compound & case & theory & remark & result \\
\hline
step SiH$_{4}$* + F* → SiH$_{3}$* + HF* on Mo(110) with a preadsorbed F coverage of 7.1 nm⁻² & lateral cell area: 1.12 nm² & r²SCAN+rVV10//rev-vdW-DF2 & the same calculation in rev-vdW-DF2 missed its lab check on clean surfaces' barriers; the layer rearranges into a higher form than its reference, and a lower one may exist; an adsorbed state may be short-lived; only an estimate, as no saddle converged & reverse activation barrier from the separately adsorbed products 0.53 eV \\
reaction HI* → H* + I* on Al-terminated θ-CuAl2(001) precovered with 10.9 F per nm² & lateral cell area: 1.46 nm² & r²SCAN+rVV10//rev-vdW-DF2 & the same calculation in rev-vdW-DF2 missed its lab check on clean surfaces' barriers; the surface itself rearranges; the layer has a lower arrangement that the search missed; counts from the reactant's rearranged layer; the top may be too high, as its layer is in a higher form than the reactant's; the search may have missed a lower arrangement of the layer; may include a further rebuilding of the surface; only an estimate, as no saddle converged; the top lies below the separated reactants or products & reverse activation barrier from the separately adsorbed products 2.49 eV \\
the reaction HCOOH* → HCO* + OH* on Rh(111) precovered with 9.9 CO per nm² & 1.01 nm² cell & RPBE//rev-vdW-DF2 & the barrier may be too high, as the path starts above the reactants' lowest state & reverse activation barrier from the separately adsorbed products 0.62 eV; energy of the transition state relative to the gas-phase reactant 2.19 eV \\
reaction HCl* → Cl* + H* on Si-terminated tetragonal MoSi2(112) precovered with 4.8 Si per nm² & lateral cell area: 1.24 nm² & rev-vdW-DF2 & this method missed its lab check on clean surfaces' barriers; an adsorbed state may be short-lived & reverse activation barrier from the separately adsorbed products 1.74 eV \\
O$_{2}$(a) → 2 O(a) over Ir(111) predosed with O to 9.7 atoms/nm² & lateral cell area: 1.03 nm² & r²SCAN+rVV10//rev-vdW-DF2 & the same calculation in rev-vdW-DF2 missed its lab check on clean surfaces' barriers; the barrier may be too high, as the path starts above the reactants' lowest state; the layer rearranges into a higher form than its reference, and a lower one may exist; the search may have missed a lower arrangement of the layer & reverse activation barrier from the separately adsorbed products 1.83 eV; energy of the transition state less that on the clean surface, both relative to the gas 1.22 eV \\
loss of one H atom from adsorbed Si$_{2}$H$_{6}$ to the Ru(0001) surface, leaving SiH$_{3}$SiH$_{2}$* and H*, at an oxygen precoverage of 11.8 atoms per nm² & lateral cell area: 1.02 nm² & RPBE//rev-vdW-DF2 & - & reverse activation barrier from the separately adsorbed products 0.63 eV \\
the reaction SiH4* + Cl* → SiH3* + HCl* on Si-terminated C54-TiSi2(111) precovered with 10.3 Cl per nm² & 1.36 nm² cell & RPBE//rev-vdW-DF2 & the surface itself rearranges; the layer rearranges into a lower form than its reference; an adsorbed state may be short-lived; the layer has a lower arrangement that the search missed; the layer rearranges into a higher form than its reference, and a lower one may exist; may include a further rebuilding of the surface; a lower path may have been missed; only an estimate, as no saddle converged & reverse activation barrier from the separately adsorbed products 1.73 eV \\
CH$_{2}$CHC* dissociation to CH$_{2}$* + CHC* on Si-precovered CoSi(100) (Co/Si termination, 15.4 Si adatoms nm⁻²) & lateral cell area: 1.17 nm² & r²SCAN+rVV10//rev-vdW-DF2 & the same calculation in rev-vdW-DF2 missed its lab check on clean surfaces' barriers; the surface itself rearranges; the barrier may be too high, as the path starts above the reactants' lowest state; the slab's lower magnetic state isn't used & reverse activation barrier from the separately adsorbed products 2.76 eV \\